{"compound": "Al4Co3Rh", "space_group": "P4/mmm", "method": "DFT (r2SCAN)", "cell parameter a [Å]": 2.868, "unit cell dimension c [Å]": 11.44}
{"compound": "K2O4U", "space_group": "Cmmm", "method": "DFT-PBEsol", "cell parameter a [Å]": 7.867, "lattice parameter b [Å]": 10.62, "unit cell dimension c [Å]": 3.515}
{"compound": "CdPb3S2Te2", "space_group": "Pm", "system": "Cd-site Na (Na_Cd), on 1 of 4 sublattice sites", "method": "DFT (r2SCAN)", "cell parameter a [Å]": 7.559, "lattice parameter b [Å]": 4.347, "unit cell dimension c [Å]": 7.532, "average distance from the dopant site to its 3 nearest neighbors [Å]": 2.995, "ΔV/V (per-atom volumes) [%]": -0.266}
{"compound": "Al3Pd4Zr", "space_group": "R-3m", "method": "DFT-PBEsol", "cell parameter a [Å]": 4.308, "unit cell dimension c [Å]": 22.89, "mass per unit volume [g/cm^3]": 8.095, "avg. NN distance rNN [Å]": 2.576, "minimum distance between any two atoms [Å]": 2.470}
{"compound": "Ti2Mo3Si4", "space_group": "P21/c", "method": "DFT (r2SCAN)", "cell parameter a [Å]": 6.560, "lattice parameter b [Å]": 6.633, "unit cell dimension c [Å]": 6.420, "mass per unit volume [g/cm^3]": 6.242, "avg. NN distance rNN [Å]": 2.474, "interaxial angle β in the conventional cell [°]": 109.2}
{"compound": "La6Pd13Zn4", "space_group": "Im-3m", "system": "Pd-site Co (Co_Pd) (6-fold site), on 1 of 26 sublattice sites", "method": "DFT (r2SCAN)", "cell parameter a [Å]": 9.680, "average distance from the dopant site to its 6 nearest neighbors [Å]": 2.845, "ΔV/V (per-atom volumes) [%]": -1.020}
{"compound": "C3SbTi4", "space_group": "P63/mmc", "method": "DFT (r2SCAN)", "cell parameter a [Å]": 3.149, "unit cell dimension c [Å]": 23.23}
{"compound": "stannite Cu2ZnSiTe4", "space_group": "I-42m", "system": "Ca substituting for Cu, 1 in 8", "method": "DFT (r2SCAN)", "cell parameter a [Å]": 6.064, "unit cell dimension c [Å]": 12.10, "average distance from the dopant site to its 4 nearest neighbors [Å]": 2.949, "ΔV/V (per-atom volumes) [%]": 4.622}